DFT results

Compound, Case, Functional, Remark, Energy relative to bulk rutile (P42/mnm) and isolated H2O at 0 K [meV per cation], Energy of the bulk counterpart above bulk rutile (P42/mnm) [meV per cation]
(110)-cut slab of alpha-PbO2-type GeO2 (Pbcn) with 4 cationic layers and vacuum on both sides, "top and bottom surfaces each with 2 H2O added per 33 Å², Miller indices of the 4.3 × 5.3 × 4.8 Å cell", PBEsol on r2SCAN+rVV10 geometries, not checked against measurements, -41.7, 98.0